- α-cristobalite SiO₂(101) surface with 4.9 single silanol groups per nm², band of the antisymmetric deformation of CH3 bonded to Si (6 modes per cell) at the reacting site before the step O-SiMe3* + ZrCp(NMe2)3 → O-Zr(C5H5)(NMe2)2* + SiMe3(NMe2) (earlier: SiMe3(NMe2) binds at O-H and loses NMe2 as HNMe2), 1.6 nm² supercell: DFT (PBEsol) (remark: not checked against measurements; rough, from few k-points) in-plane IR intensity per cell (x + y) 6.0 km/mol